DFT results

compound, space group, theory, remark, magnetic moment [μB per atom]
tetragonal TlKH₄, I4₁/a, r2SCAN, -, 0.00
SrFeAsF, P4/nmm, r2SCAN, -, 0.00
Na3Li4Cu2Br11, P-1, r2SCAN, the magnetic order is undecided, 0.10
monoclinic PtFe₂CaO₆, C2/c, HSE06, -, 0.00
Mg6Zr4As5Se5, P-3m1, r²SCAN+rVV10, -, 0.00
tetragonal NiAgLiF₆, P4₂nm, r²SCANh, -, 0.00
hexagonal CrLi₈O₆, P6₃cm, r2SCAN, the magnetic order is undecided, 0.00
orthorhombic CuLiS, Cmme, r²SCANh, -, 0.00
trigonal ThMgTeO₆, P312, r2SCAN, -, 0.00
trigonal lithium nitride, P-3c1, r2SCAN, -, 0.00
orthorhombic MgNa₂Te₂, Ibam, r²SCAN+rVV10, -, 0.00
MgB2O4, C2, r²SCAN0, -, 0.00
P2O2Cl2F2, P21/m, r²SCAN+rVV10, -, 0.00
cubic YCs₂IO₆, Fm-3m, r²SCAN+rVV10, -, 0.00
double perovskite AuAgCs₂Cl₆, I4/mmm, PBE, -, 0.00
hexagonal ZnNiTi, P6₃/mmc, r2SCAN, -, 0.00